{"compound": "CuAl", "space_group": "Pm-3m", "expt.": "CuAl (C2/m): formation enthalpy = -9.8 kcal/mol (298 K)", "method": "DFT (r2SCAN)", "E_form [eV per atom]": -0.17}